First-principles data

DFT (r2SCAN) predicts that Ba<sub>2</sub>SrSeO<sub>6</sub> in Fm-3m, no. 225 has a net magnetization of 0.0 Bohr magnetons per atom. DFT (r2SCAN) gives NpPd3 in Pm-3m a net magnetization of 0.0 Bohr magnetons per atom. rev-vdW-DF2 gives TaS<sub>2</sub> in P-6m2, no. 187 a net magnetization of 0.0 Bohr magnetons per atom. DFT (PBEsol) gives Nb<sub>5</sub>Si<sub>3</sub>B in P6<sub>3</sub>/mcm, no. 193 a net magnetization of 0.0 Bohr magnetons per atom. DFT (r2SCAN) predicts that WSiO5 in P4/n has a net magnetization of 0.0 Bohr magnetons per atom. DFT (r2SCAN) predicts that Hf<sub>2</sub>NbMn<sub>3</sub> in P6<sub>3</sub>/mmc, no. 194 has a net magnetization of 0.0 Bohr magnetons per atom. DFT (r2SCAN) predicts that Ba3GaN in Pnma has a net magnetization of 0.0 Bohr magnetons per atom. r²SCAN+rVV10 gives NaNbS<sub>2</sub> in P6<sub>3</sub>/mmc, no. 194 a net magnetization of 0.0 Bohr magnetons per atom. DFT (r2SCAN) predicts that ScNbNi<sub>2</sub>Sn<sub>2</sub> in I-42d, no. 122 has a net magnetization of 0.0 Bohr magnetons per atom. DFT (PBEsol) gives BaPd<sub>3</sub>Cu<sub>2</sub> in P6/mmm, no. 191 a net magnetization of 0.0 Bohr magnetons per atom. DFT (r2SCAN) gives ilmenite CdSnO<sub>3</sub> a net magnetization of 0.0 Bohr magnetons per atom. DFT (r2SCAN) predicts that Li<sub>2</sub>CuCoO<sub>4</sub> in Imma, no. 74 has a net magnetization of 0.0 Bohr magnetons per atom.